First-principles data

Task: estimate the optB88-vdW//rev-vdW-DF2 result for Mo(N(CH3)2)2 adsorbed on Mo(111) (remark: the same calculation in rev-vdW-DF2 missed its lab check).
Answer: formation energy w.r.t. Mo(s) + CH4(g) + NH3(g) + H2(g) 0.79 eV

Q: What does r2SCAN+rVV10//rev-vdW-DF2 give for Ru(CH2CHCHCH) adsorbed on the Ru(10-11) surface (remark: the same calculation in rev-vdW-DF2 missed its lab check)?
A: The formation energy relative to Ru(s), CH4(g) and H2(g) is 3.52 eV.